## Y3ZrO [No. 123]
r²SCAN+rVV10 results
enthalpy of formation: -1.19 eV atom⁻¹

## Pb3Zn3WO6(PO4)2 [P321]
r²SCANh results
enthalpy of formation: -2.02 eV atom⁻¹

## cubic Sc2O3 [Ia-3]
r²SCAN+rVV10 results
enthalpy of formation: -3.91 eV atom⁻¹
experiment: formation enthalpy = -455.4 kcal/mol (298 K)

## Ti3GeO8 [P-43m]
r2SCAN results
enthalpy of formation: -2.81 eV atom⁻¹

## Mg2ZnO3 [No. 71]
r²SCAN+rVV10 results
enthalpy of formation: -2.55 eV atom⁻¹

## Cu2Al3 [No. 164]
r2SCAN results
enthalpy of formation: -0.19 eV atom⁻¹

## SnS2 [Fd-3m]
r²SCAN+rVV10 results
enthalpy of formation: -0.52 eV atom⁻¹
experiment: SnS2 (P-3m1): formation enthalpy = -167 kJ/mol (298 K)

## K3NbO4 [No. 121]
HSE06 results
enthalpy of formation: -2.23 eV atom⁻¹

## Pa2Co2Al [No. 127]
r2SCAN results
enthalpy of formation: -0.39 eV atom⁻¹

## AlZr4N3 [P63/mmc]
r2SCAN results
enthalpy of formation: -1.59 eV atom⁻¹

## IrIn5 [No. 51]
r2SCAN results
enthalpy of formation: -0.18 eV atom⁻¹

## KScTe4 [No. 125]
r2SCAN results
enthalpy of formation: -0.96 eV atom⁻¹